formula; case; theory; remark; avg. bond length (stretching bonds) [Å]; longitudinal Cartesian force constant between the bonded atoms [eV/Å²]; contribution of the assigned motion to the band [%]
amorphous InGaZnO4 surface model (OH coverage = 6.9 nm⁻²); "band of the Ga-O stretch of O bonded to Ga and W (mixed with the W-O stretch of O bonded to Ga and W; one mode per cell) at the reacting site after the step O-H* + O-WF5* → (O)2WF4* + HF (earlier: WF6 binds at O-H and loses F as HF), computational cell 1.2 nm² in area"; r2SCAN+rVV10; "one small patch, and a learned potential made the glass; the product may have lower forms"; 1.843; 11.1; 70
SiO2(101) (α-cristobalite, 4.9 single silanols/nm²); "band of the Hf-O stretch of O bonded to Hf and Mg (mixed with the Mg-O stretch of O bonded to Hf and Mg; one mode per cell) at the reacting site after the step Mg-O-H* + HfCl4 → Mg-O-HfCl3* + HCl (earlier: MgCp2 binds at O-H and loses Cp as CpH, then H2O replaces the grafted group's Cp with OH, releasing CpH), computational cell 1.6 nm² in area"; r2SCAN+rVV10; the product may have lower forms; 1.826; 36.3; 47